{"formula": "gallium arsenide", "case": "Ta in an interstitial position, charge +1, spin 1, about C3v symmetry, nucleus: As with 4 Ga at 2.47 to 2.55 Å and 1 Ta at 2.83 Å, 2.83 Å from the atom with the most spin, mean of 3 alike", "xc": "DD-PBE0 on HSE06 geometries", "remark": "the isotropic part lacks core polarization", "isotropic ⁷⁵As hyperfine coupling a [MHz]": -3.19, "axial ⁷⁵As hyperfine coupling b (A∥ = a + 2b) [MHz]": 16.3}
{"formula": "silicon", "case": "pair made of N in an interstitial position and S at a substitutional site, charge 0, spin 1/2, about Cs symmetry, nucleus: Si with 1 N at 1.77 Å and 3 Si at 2.24 to 2.34 Å, 4.38 Å from the atom with the most spin", "xc": "DD-PBE0 on HSE06 geometries", "remark": "the cell is far too small for this state; the isotropic part lacks core polarization", "isotropic ²⁹Si hyperfine coupling a [MHz]": -45.1, "axial ²⁹Si hyperfine coupling b (A∥ = a + 2b) [MHz]": -1.00}
{"formula": "slab model of the orthorhombic Pca21 ZrO₂ (100) surface (free-standing, 6 cation layers)", "case": "polarization along c, 1×2 supercell of 51 Å², unpassivated, 2 In on Zr sites plus 1 V_O, dopants in the central layers", "xc": "r2SCAN+rVV10", "remark": "not checked against measurements; the doped film is only metastable; the k-mesh can miss a band edge", "ionisation energy (face with the higher vacuum level) [eV]": 7.58, "ionisation energy (face with the lower vacuum level) [eV]": 7.33, "electron affinity (face with the higher vacuum level) [eV]": 3.99, "electron affinity (face with the lower vacuum level) [eV]": 3.74, "theoretical band gap (counting any surface states) [eV]": 3.59}
{"formula": "gallium nitride", "case": "pair made of a vacant Ga site and substitutional In on the Ga site, charge -3, atom: N with 2 Ga at 1.84 Å and 1 In at 2.03 Å, 2.0 Å from the defect", "xc": "r2SCAN", "Bader charge of N (ground state) [e]": -1.54, "change in the Bader charge of N (from the perfect crystal) [e]": 0.07}
{"formula": "additional indium atom in the amorphous W₃₉Si₂₃N₃₈ matrix", "case": "relaxed from the largest voids, site-averaged", "xc": "RPBE on r2SCAN geometries", "remark": "the same calculation in r2SCAN missed its lab check; a learned potential made the glass; other atoms move most in some hops; single hops understate the barrier to diffusion", "barrier of the easiest single hop [eV]": 2.33, "solution energy at the easiest hop's saddle (against bulk In) [eV]": 3.35}
{"formula": "bare m-HfO₂(1̄11) surface", "case": "surface O atom (bonded to 2 Hf, and to Si of the adsorbate; level with the adsorbate-free surface's top heavy atom) beside intact adsorbed SiH3(NiPr2), 0.76 nm⁻² coverage", "xc": "r2SCAN on r2SCAN+rVV10 geometries", "remark": "at best metastable, as a reacted form is lower", "Bader charge of O (ground state) [e]": -1.42, "Bader charge of O (with the core hole, counting its charge) [e]": -0.86}
{"formula": "the reaction HBr* → Br* + H* on Al-terminated D023-ZrAl3(110)", "xc": "optB88-vdW//rev-vdW-DF2", "remark": "not checked against measurements", "reaction energy (each species adsorbed separately) [eV]": -1.94}
{"formula": "ordered Ga₀.₈₇₅Al₀.₁₂₅As", "sg": "F4̄3m", "case": "substitutional Sc on the Al site, chemically ordered alloy", "xc": "HSE06", "distance from the Sc atom to its nearest neighbour, As (charge 0) [Å]": 2.58, "displacement of the Sc atom from the lattice site (charge 0) [Å]": 0.07}
{"formula": "AlN(0001) with three of every four top Al atoms bonded to NH₂ and the fourth to NH₃", "case": "recoil ejection of H from the surface, outermost H atom with 1 H-N bond to the surface, recoil along the outward surface normal, 1.00 nm² cell, 0 K", "xc": "r2SCAN molecular dynamics", "remark": "not checked against measurements; from the kinematics of one elastic head-on hit from behind, so not a sputtering threshold", "minimum He ion energy to give the threshold recoil [eV]": 8.69, "minimum Ne ion energy to give the threshold recoil [eV]": 30.8, "minimum Ar ion energy to give the threshold recoil [eV]": 58.2, "minimum Kr ion energy to give the threshold recoil [eV]": 119, "minimum Xe ion energy to give the threshold recoil [eV]": 185, "minimum electron energy to give the threshold recoil [keV]": 2.56}
{"formula": "amorphous In-Ga-Zn oxide (In:Ga:Zn = 1:4:1)", "case": "O atom (bonded to 1 In and 2 Ga; 3.16 Å from the defect) at an O vacancy holding one H (charge +1; as H on metal; the missing O was bonded to 1 In, 1 Ga and 1 Zn; nearest metals Ga at 1.9 Å, In at 2.1 Å, Zn at 2.2 Å, Ga at 3.5 Å and Zn at 3.6 Å)", "xc": "r2SCAN", "remark": "not checked against measurements; a learned potential made the glass; without the cell's charged background, about 0.2 eV higher per unit of positive charge; with the core hole its sign may differ", "initial-state O 1s binding-energy shift (relative to its element's mean in the defect-free film) [eV]": -0.09, "initial-state O 1s binding-energy shift (relative to the same atom without the defect) [eV]": 0.14}
{"formula": "interstitial hydrogen near the interface between GeO₂ and Ge(111)", "case": "2.2 Å into the amorphous GeO2 from interface 1, bonded to 1 O at charge +1, bonded to 1 O at charge -1, Fermi level at the VBM of Ge, against H2 molecules", "xc": "HISS", "remark": "one site in one model; not checked against measurements", "formation energy (charge +1) [eV]": -0.38}
{"formula": "silica", "sg": "P4₁2₁2", "case": "α-cristobalite type, uniaxial-stress tension in the [001] direction, remaining stresses relaxed", "xc": "PBEsol", "remark": "past the first instability in r2SCAN", "true tensile stress (at 15% tensile strain) [GPa]": 8.03, "true tensile stress (at 16.2% tensile strain) [GPa]": 9.48, "true tensile stress (at 17.5% tensile strain) [GPa]": 10.9, "true tensile stress (at 20% tensile strain) [GPa]": 13.9, "true tensile stress (at 22.5% tensile strain) [GPa]": 17.2, "true tensile stress (at 25% tensile strain) [GPa]": 20.6}